Simulation summary

[PBEsol] GaAlB2Sb4 (space group Amm2, no. 38) (remark: without LO-TO splitting): highest zone-center phonon = 519 cm⁻¹
[DD-r2SCANH+SOC] InAl3PSb3 (space group R3m), -1% uniaxial strain along [11-20]: calculated smallest direct gap = 0.915 eV
[LDA] Mg5HgO6 (space group P-3m1, no. 164): electron effective mass = 0.46 electron masses
[TPSS] NaZr2AsTe2 (space group R-3m, no. 166) (remark: doubtful: it includes the strain energy of another functional's geometry): formation energy = -1.1 eV per atom
[PBEsol] CdHg2Zn2Se5 (space group I-4m2), +2% biaxial strain in the (001) plane: lowest optical phonon at the zone centre (negative if imaginary) = 23.88 cm⁻¹
[PBEsol] VPbO2 (space group R-3m, no. 166) (remark: without LO-TO splitting): highest zone-center phonon = 473 cm⁻¹
[PET-OMAD-S (machine-learned potential)] NaBeP (space group P-6m2) (remark: without LO-TO splitting): highest zone-center phonon = 646 cm⁻¹
[r2SCAN] CsRb3K2As2 (space group P3m1, no. 156), -1% uniaxial strain along [0001]: lowest optical phonon at the zone centre (negative if imaginary) = 37.39 cm⁻¹
[r2SCAN] YCuGe (space group P6_3mc, no. 186), on the lattice of YAuGe (remark: without LO-TO splitting): highest zone-center phonon = 188 cm⁻¹
[r2SCAN] FeNi3B2 (space group Fmm2, no. 42) (remark: not the ground state; without LO-TO splitting): highest zone-center phonon = 504 cm⁻¹
[r2SCAN] Si5C3 (space group R3m, no. 160), +2% uniaxial strain along [0001], other dimensions held: mean distance to the nearest neighbour = 1.902 Å, shortest distance from C to its first shell of neighbours = 1.652 Å, longest distance from C to its first shell of neighbours = 1.934 Å
[HSE06] La3HfSc2Ga6 (space group Cmmm, no. 65): formation energy = -0.6 eV per atom
[r2SCAN] RhPt2Sn (space group P4/mmm, no. 123), -1.2% uniaxial strain along [110]: lowest optical phonon at the zone centre (negative if imaginary) = 97.30 cm⁻¹
[r2SCAN] Ni2CuGa (space group P4/mmm, no. 123), +2.25% shear strain between [110] and [001] (remark: doubtful): mean Fermi velocity = 3.966 10⁵ m/s
[r2SCAN] Mg2Cd3ZnSe6 (space group C222, no. 21): density = 4.761 g/cm³, mean distance to the nearest neighbour = 2.551 Å, lattice constant a = 5.994 Å, lattice constant b = 17.99 Å, lattice constant c = 5.986 Å, mean distance from the Se site to its 4 nearest neighbours = 2.596 Å
[PBEsol] Gd3RbK2S6 (space group C2/m, no. 12): magnetic moment = 1.8 μB per atom
[PET-OMAD-S (machine-learned potential)] CaRuSi2 (space group P4/mmm): shear modulus (Hill average) = 61.63 GPa, Young's modulus (Hill average) = 156.2 GPa, elastic constant C11 = 178.0 GPa, elastic constant C12 = 64.96 GPa, elastic constant C13 = 86.86 GPa, elastic constant C33 = 176.0 GPa
[rev-vdW-DF2] LaZrN2 (space group R-3m): volume = 15 Å³ per atom
[PBEsol] Ga2Al3Se8 (space group C2/m, no. 12): elastic Debye temperature = 288.1 K
[PET-MAD-S 1.6 (machine-learned potential)] Ga2Al3P2N3 (space group R3m, no. 160): volume = 14 Å³ per atom
[SOGGA] HfFeIrIn (space group F-43m, no. 216) (remark: without LO-TO splitting): highest zone-center phonon = 220 cm⁻¹
[r2SCAN] ramsdellite-type titania, -1.2% biaxial strain in the (100) plane: energy relative to the unstrained cell = 2.655 meV/atom, mean in-plane stress, positive in tension = -3.145 GPa
[MACE-MPA-0+D3(BJ) (machine-learned potential)] gallium oxychloride (space group Pmmn, no. 59): highest zone-centre vibration of the computed cell = 652.9 cm⁻¹
[r2SCAN] Ag2HgSnSe4 (space group I-42m, no. 121): density = 6.265 g/cm³, mean distance to the nearest neighbour = 2.603 Å, lattice constant a = 6.037 Å, lattice constant c = 12.38 Å, mean distance from the Hg site to its 4 nearest neighbours = 2.702 Å; vs lab value: Ag2HgSnSe4 (orthorhombic, Pmn21): density 6.523 g/cm³ (calculated from X-ray cell)